DFT results

With HSE, we obtain for the Zn-Zn pair (Zn_{Ga}–Zn_{Ga}) in GaN (charge -1, spin 1/2, about Cs symmetry, nucleus: Ga with 4 N at 1.92 to 1.95 Å, 1.92 Å from the atom with the most spin) (remark: the isotropic part lacks core polarization) a ⁶⁹Ga isotropic hyperfine coupling of -86.2 MHz and a dipolar hyperfine coupling T(⁶⁹Ga) (A∥ = A_iso + 2T) of -1.55 MHz.